Calculated properties

formula  system  functional  remark  log10 of the rate constant of the reverse reaction in s⁻¹ at 250 °C  log10 of the one-way (forward) rate per site in s⁻¹ at 250 °C, with no reverse reaction
clean (100)-oriented TiN surface  reaction AcOH → OAc* + H* (by O-H scission, with the H going to the surface's N; AcOH = acetic acid), 1.16 nm² periodic slab, gas held at 10 Pa  transition-state theory on optB88-vdW//r2SCAN+rVV10  r2SCAN+rVV10 missed its lab check on sticking probabilities; its electronic state is in doubt; the saddle may be that of another motion  8.4  4.5
bare W(110)  reaction HfCl4 → HfCl3* + Cl* at a full inhibitor layer of butyl(dimethylamino)dimethylsilane (bound by SiMe2(nBu)(NMe2) → SiC8H20N* + ½ H2; 2.0 per nm²), 1.48 nm² cell, gas at 10 Pa  transition-state theory on r2SCAN+rVV10  not checked against measurements; from a constrained structure, not a true saddle; the inhibitors move aside, over an unknown barrier; the top may be a constrained point on the way into the layer; with estimated vibrations  2.9  4.1